First-principles data

## hydroxylated α-quartz SiO$_2$(0001) surface with a geminal silanol density of 9.7 OH/nm², etch step (*O)2Si(OH)2 + HF(g) + NH3(g) → (*O)SiF(OH)2 + *OH + NH3(g) (HF breaking the Si-O back bond, with NH3 as the proton's relay), periodic surface cell, 1.44 nm² in area
transition-state theory on rev-vdW-DF2//r²SCAN+rVV10 results
remark: r2SCAN+rVV10 missed its lab check on barriers; a lower path may exist; the products lie above the transition state
log10 k (k in s⁻¹) at 25 °C, starting from the adsorbed state: -15.0
log10 k (k in s⁻¹) at 250 °C, starting from the adsorbed state: -3.1
log10 k (k in s⁻¹) at 600 °C, starting from the adsorbed state: 3.2